Calculated properties

Q: What does r2SCAN give for Zr2TiNi2 (Immm)?
A: The electrons per atom (filled shells, Zr 4d) is 3.1, the band centre from the Fermi level (filled shells, Zr 4d) is -1.81 eV, the electrons per atom (filled shells, Ti 3d) is 3.0, the band centre from the Fermi level (filled shells, Ti 3d) is -1.75 eV, the electrons per atom (filled shells, Ni 3d) is 8.8 and the band centre from the Fermi level (filled shells, Ni 3d) is -2.65 eV.

Task: estimate the r²SCAN+rVV10 shifted to the HSE06 gap result for Cs₂BaThSe₄ (#10).
Answer: refractive index at long wavelengths 2.19, electronic permittivity 4.80, refractive index at 589 nm 2.33, birefringence at long wavelengths 0.097, birefringence at 589 nm 0.130 and onset of direct absorption at 1 per μm 3.19 eV